Simulation summary

| compound | case | functional | remark | potential energy U, with U = 0 for the slab at rest and the projectile infinitely far away [eV] |
|---|---|---|---|---|
| free-standing single-layer hexagonal BN | one impact of a neutral 15 eV Ar atom, incident along the normal, aimed at a point 0.1 Å from the middle of the widest gap between the top atoms, on a line that passes 1.35 Å from N at the top and 1.38 Å from B at the top, slab at 0 K, at the moment of the greatest force on the projectile | r2SCAN+rVV10 on r2SCAN geometries | not checked against measurements; one trajectory, not a mean | 8.75 |